Within PBEsol, a (110) thin film of Ta$_2$W (about 9 Å thick ({611} on the underlying cubic axes), with Nb for the outermost W) is found to have a calculated band gap of 0.0 eV.
Within r²SCAN, a neutral Ta self-interstitial (Ta$_{\mathrm{i}}$) in HfTa$_2$SnSe$_8$ (space group P2/m, No. 10) (36-atom cell) is found to have a density of states within about 0.4 eV of the Fermi level of 0.277 states/eV per atom.
The (11-20) surface of CaNiSi2 (space group P63/mmc) (5.8 Å film) was studied in rMS-RPBEl (remark: doubtful: it includes the strain energy of another functional's geometry), where its surface energy equals 1.1 J/m2.
Within TASK, a F-for-N substitution (F$_{\mathrm{N}}$) (next to 2 Hf, 3 Nb and 1 Zr) in HfZrNb$_2$N$_4$ (space group C2/m, No. 12) (12.5% F) is found to have a density of states within about 0.4 eV of the Fermi level of 0.282 states/eV per atom.
TaVCrC$_2$ (space group R3m, No. 160) was studied in WC (remark: doubtful: it includes the strain energy of another functional's geometry), where its energy of formation equals -0.4 eV/atom.
AgSbF$_4$ (space group P4/mmm, No. 123) was studied in r²SCAN, where its elastic constant C44 equals 17.98 GPa, its Poisson's ratio (Hill average) equals 0.358, its longitudinal speed of sound in a polycrystal equals 4.600 km/s, its transverse speed of sound in a polycrystal equals 2.161 km/s and its elastic Debye temperature equals 297.1 K.
Within SevenNet-l3i5 (machine-learned potential), Mg$_2$ZnO$_3$ (space group P4/nmm, No. 129) is found to have a volume of 10 Å³/atom.
The (11-20) face of Hf$_2$ZrC$_2$N (space group P-3m1, No. 164) (9.8 Å film) was studied in r²SCAN, where its work function equals 3.3 eV.
A Te-for-Si substitution (Te$_{\mathrm{Si}}$) in Cu$_2$HgSiS$_4$ (space group Pmn2$_1$, No. 31) (1 in 4) was studied in PBEsol, where its substitution energy equals 3.2 eV.
Within PBEsol, the (110) face of VRuCoGa (space group F-43m, No. 216) (8.2 Å film) is found to have a net moment of 0.0 μB/atom.
Sn$_3$Si$_2$ (space group Imma, No. 74) was studied in LDA, where its density of states within about 0.4 eV of the Fermi level equals 0.094 states/eV per atom.
Experimentally, BaMg2Ge2 (I4/mmm) has a = 4.67, c = 11.33 Å (ThCr2Si2 type). BaMg$_2$Ge$_2$ (space group I4/mmm, No. 139) was studied in r²SCAN, where its lattice constant a equals 4.666 Å and its lattice constant c equals 11.36 Å.